non-crystalline InGaZnO4, In atom (bonded to 6 O; 3.41 Å from the defect) at interstitial H (charge -1; as a hydroxyl; nearest metals Zn at 2.6 Å, Zn at 2.7 Å, In at 2.7 Å, Ga at 3.1 Å and Ga at 3.3 Å) by r²SCAN (remark: not checked against measurements; a learned potential made the glass; metals trap two of the electrons, and in HSE06 such forms are almost never as stable as charge +1; includes a lasting rearrangement of the glass; without the cell's charged background, about 0.2 eV higher per unit of positive charge; with the core hole its sign may differ) → initial-state In 1s binding-energy shift (relative to its element's mean in the defect-free film) -0.27 eV, initial-state In 1s binding-energy shift (relative to the same atom without the defect) -0.12 eV
tantalum nitride Ta4N3 (#139), W interstitial migration, ordered alloy by r²SCAN (remark: not checked against measurements) → migration barrier (within the (001) plane) 2.45 eV, migration barrier (in all three dimensions) 2.70 eV, solution energy at the highest saddle (against bulk W) 11.68 eV
amorphous SiO2 network averaging 1/6 OH group per Si atom (model stoichiometry Si36O75H6), reaction Si-OH + NH3 → Si-NH2 + H2O of one molecule with one Si-OH bond, breaking one 1.62 Å bond picked to give a low-energy product, where the target Si has 4 bonds to O and the outgoing O has 1 to H and 1 to Si, meeting at 114° by transition-state theory on r2SCAN+rVV10 (remark: not checked against measurements; the glass is a bond-switching model; other bonds change too; the highest of 2 saddles; includes the molecule's move from another atom, where it may react more easily; no tunnelling or back reaction) → log10 of the prefactor in s⁻¹ (including the zero-point term, 25 °C) 14.9, log10 of the rate constant in s⁻¹ (once the molecule is beside the bond, 400 °C) 1.0, log10 of the prefactor in s⁻¹ (including the zero-point term, 400 °C) 13.7, log10 of the rate constant in s⁻¹ (once the molecule is beside the bond, 900 °C) 6.0, log10 of the prefactor in s⁻¹ (including the zero-point term, 900 °C) 13.3
the second transition state in the aqueous cleavage of the Si-O bond of Si(OSiH3)2(OH)-OSiH3 (a cluster model of SiO2) by OH⁻, 3 further explicit waters, etchant at 1 mol/L, associative path; at this point: Si-O breaks by B3LYP-D4/C-PCM → Si-O distance (bond to the leaving group) 2.322 Å, magnitude of the imaginary frequency 164 cm-1
the gas-phase reaction SiCl3(OMe) → SiCl2(OMe) + Cl by a collision-limit estimate on ωB97M-V//PBE0-D3(BJ) (remark: not checked against measurements) → log10 of an upper bound on the high-pressure rate constant in s⁻¹ (200 °C) -35.0, log10 of an upper bound on the high-pressure rate constant in s⁻¹ (300 °C) -25.8, log10 of an upper bound on the high-pressure rate constant in s⁻¹ (400 °C) -19.4
cobalt silicide CoSi (#198), (201) face, outer planes as cut: Si/Si/Si/Co at depths of 0.0/0.4/0.6/0.8 Å by rev-vdW-DF2 (remark: not checked against measurements) → surface energy (at mid-range chemical potentials) 2.20 J/m2, surface energy (Si-poor limit) 2.36 J/m2, surface energy (Si-rich limit) 2.05 J/m2
an O vacancy in amorphous Ga-Zn oxide (Ga:Zn = 1:2), 156-atom sample no. 4 by HISS (remark: a learned potential made the glass; not checked against measurements; the highest saddle's energy is only estimated) → long-range migration barrier from the deepest site (charge +2) 2.05 eV
wurtzite GaN co-doped with Mg (4.17% of cation sites) and Si (4.17% of cation sites), fully relaxed, single Ga44Mg2Si2N48 SQS by PBEsol (remark: not checked against measurements) → static permittivity perpendicular to c (at fixed strain) 10.07, static permittivity along c (at fixed strain) 11.12
monoclinic HfO2 (P21/c), Ti on Hf's site, charge +1, spin 1/2, about C1 symmetry, nucleus: O with 3 Hf at 2.03 to 2.18 Å, 2.76 Å from the atom with the most spin by r2SCAN on HSE06 geometries (remark: in a test radical the isotropic part was over 25% off the all-electron value) → isotropic ¹⁷O hyperfine coupling a -9.69 MHz, axial ¹⁷O hyperfine coupling b (A∥ = a + 2b) -9.08 MHz
amorphous SiO2 film surface with an areal OH density of 4.1/nm², (cyclopentadienyl)trimethoxohafnium adsorbed on a full inhibitor layer of (dimethylamino)trimethylsilane (bound by SiMe3(NMe2) + H* → SiC3H9* + C2H7N; 2.8 per nm²), less one molecule per cell,, cell footprint 1.45 nm² by transition-state theory on ωB97M-V//r2SCAN+rVV10 (remark: not checked against measurements; one patch of a glass that a learned potential made; the slab has a lower form; with estimated vibrations) → Arrhenius activation energy of molecular desorption (250 °C) 0.73 eV, log10 of the rate constant of molecular desorption in s⁻¹ (150 °C) 9.6, log10 of the rate constant of molecular desorption in s⁻¹ (250 °C) 11.3, log10 of the rate constant of molecular desorption in s⁻¹ (350 °C) 12.4
gaseous Ti(NMe2)4, name: tetrakis(dimethylamido)titanium (TDMAT) by binary-encounter-Bethe (BEB) theory on Hartree-Fock orbitals with an ωB97M-V threshold (remark: not checked against measurements; Hartree-Fock's electronic state may differ from DFT's) → total electron-impact ionization cross section at 8 eV 0.211 Å², total electron-impact ionization cross section at 10 eV 1.24 Å², total electron-impact ionization cross section at 12 eV 2.56 Å², total electron-impact ionization cross section at 15 eV 5.35 Å², total electron-impact ionization cross section at 20 eV 12.5 Å², total electron-impact ionization cross section at 30 eV 23.5 Å²
bulk GaAs (F-43m) in which 3.12% of the arsenic sites are occupied by germanium (impurity density 6.9×10²⁰ cm⁻³), periodic neutral impurities, r2SCAN lattice of the undoped host, spin-orbit coupling neglected by LAK on r2SCAN geometries (remark: not checked against measurements) → shift of the valence band edge on doping (aligned at the host's cores) 0.131 eV, spectral weight kept by the valence band edge 94 %, share of the valence band edge on Ge 6.3 %, shift of the conduction band edge on doping (aligned at the host's cores) 0.065 eV, spectral weight kept by the conduction band edge 94 %, share of the conduction band edge on Ge 0.6 %
pair of neutral O and Ge atoms in vacuum, state: lowest found, energy reference: free atoms by scalar-relativistic PBE0 (remark: not checked against measurements) → interaction energy (0.15 Å apart) 8664.6 eV, interaction energy (0.2 Å apart) 4934.3 eV, interaction energy (0.25 Å apart) 3122.1 eV, interaction energy (0.3 Å apart) 2112.9 eV, interaction energy (0.35 Å apart) 1430.8 eV, interaction energy (0.4 Å apart) 988.1 eV
lithium rhodium hydride Li4RhH5 (#139), r2SCAN lattice parameters and atomic positions by r2SCAN + SOC → ballistic conductance per area (across the (001) plane) 0.420 ×10¹⁵ S/m², ballistic conductance per area (across the (100) plane) 0.387 ×10¹⁵ S/m², ballistic conductance per area (across the (110) plane) 0.364 ×10¹⁵ S/m², ballistic conductance per area (across the (101) plane) 0.435 ×10¹⁵ S/m², ballistic conductance per area (across the (111) plane) 0.439 ×10¹⁵ S/m²
Ti_3 cluster on the clean InP(110) surface, putative ground state, reactive adsorption included by r2SCAN+rVV10 (remark: may include a change of the surface itself; an atom lies within the surface; it reacts with the surface, and a lower structure may well be missing) → shortest Ti-Ti distance within the cluster 2.88 Å, shortest distance to a surface P atom 2.32 Å, net Bader charge on the cluster 4.08 e, net Hirshfeld spin moment on the cluster 0.0 μB, adhesion energy against the free cluster frozen in this shape (positive if bound) 12.32 eV
gas-phase reaction WF6 + SiF(OH)(OSiH3)2 → W(OSiF(OSiH3)2)F5 + HF, second reactant: a molecular model of a silanol beside a fluoride; surface modeled: silica by transition-state theory with Eckart tunneling on ωB97M-V//ωB97X-D3(BJ) (remark: not checked against measurements) → log10 of the rate constant in cm³ molecule⁻¹ s⁻¹ (100 °C, high-pressure limit) -24.4, log10 of the rate constant in cm³ molecule⁻¹ s⁻¹ (200 °C, high-pressure limit) -22.7, log10 of the rate constant in cm³ molecule⁻¹ s⁻¹ (300 °C, high-pressure limit) -21.6, log10 of the rate constant in cm³ molecule⁻¹ s⁻¹ (400 °C, high-pressure limit) -20.8